Simulation summary

amorphous SiO2 with 4.1 OH groups/nm², Si atom (in Cl5Si2; bonded to 2 Cl and Si, and to O of the surface) of the adsorbed product of the step O-H* + Si2Cl6 → O-Si(SiCl3)Cl2* + HCl (SiCl3 = trichlorosilyl), adsorbate coverage of 0.69 per nm² | HSE06 ΔSCF on r²SCAN+rVV10 geometries (remark: its lab check passed, but had no case like this; one small patch, and a learned potential made the glass; the surface is metastable, as it has a lower form; the product may have lower forms) | core-level Si 2p3/2 binding energy (from the vacuum level of the adsorbate-free surface, calibrated to one measured line): 108.68 eV | core-level Si 2p3/2 binding-energy shift (relative to the substrate's own line): -0.23 eV